1. monoclinic NiSiO3 (C2/c, No. 15), (001) surface, 7.3 Å thick film: hybrid DFT (HSE06) average nearest-neighbour interatomic distance 1.686 angstrom, slab thickness between the outermost nuclei 5.983 angstrom, minimum atomic pair distance r_min 1.552 angstrom
2. Ti2PdN (P63/mmc), (11-20) surface, 7.4 Å film: DFT (r2SCAN) average nearest-neighbour interatomic distance 2.174 angstrom, slab thickness between the outermost nuclei 5.881 angstrom, minimum atomic pair distance r_min 1.934 angstrom
3. orthorhombic Mo2WTa3 (Cmmm, No. 65), (100) surface, 9.2 Å thick film: DFT (r2SCAN) average nearest-neighbour interatomic distance 2.722 angstrom, slab thickness between the outermost nuclei 6.987 angstrom, minimum atomic pair distance r_min 2.668 angstrom
4. tetragonal NiPd2CoFe4 (P4mm, No. 99), (110) surface, 3.7 Å thick film: DFT (PBEsol) average nearest-neighbour interatomic distance 2.412 angstrom, slab thickness between the outermost nuclei 2.017 angstrom, minimum atomic pair distance r_min 2.323 angstrom
5. monoclinic HgAg2SiSeTe3 (Cm, No. 8), (010) surface, 13.1 Å thick film: hybrid DFT (HSE06) average nearest-neighbour interatomic distance 2.512 angstrom, slab thickness between the outermost nuclei 13.09 angstrom, minimum atomic pair distance r_min 2.263 angstrom
6. cubic PdRb2F6 (Fm-3m, No. 225), (111) surface, 19.8 Å thick film: hybrid DFT (HSE06) average nearest-neighbour interatomic distance 2.158 angstrom, slab thickness between the outermost nuclei 17.24 angstrom, minimum atomic pair distance r_min 1.900 angstrom
7. K3LaF6 (C2/m), (010) surface, 10.0 Å film: hybrid DFT (HSE06) average nearest-neighbour interatomic distance 2.393 angstrom, slab thickness between the outermost nuclei 9.268 angstrom, minimum atomic pair distance r_min 2.240 angstrom
8. Ta4WSe10 (Cm), sheet, 2 layers: r2SCAN+D3(BJ) average nearest-neighbour interatomic distance 2.569 angstrom, out-of-plane distance between the outermost atoms 9.881 angstrom, mean interlayer d-spacing 6.456 angstrom